Calculated properties

HCHO adsorbed on Ir(111) precovered with 2.5 Me-amd per nm², 1.61 nm² cell, Me-amd: N,N'-dimethylacetamidinate | rev-vdW-DF2 | shortest bond from adsorbate C to surface Ir 2.13 Å | shortest bond from adsorbate O to surface Ir 2.03 Å | longest C-H bond length within the adsorbate 1.11 Å | C-O bond length within the adsorbate 1.40 Å